Calculated properties

- 1T-titanium diselenide: PBE+D3(BJ) heat of formation -1.12 eV per atom
- PbSnBr4 (No. 12), 2D sheet, 2L: HSE06@PBE calculated smallest valence-to-conduction band gap at the same k-point 3.221 eV
- theta-aluminum oxide(1 0 0) surface, d_slab = 5.8 Å: LDA ionization energy 7.22 eV
- GeSi3C3Sn (No. 8): LDA density of states within about 0.4 eV of the Fermi energy 0.090 states/eV per atom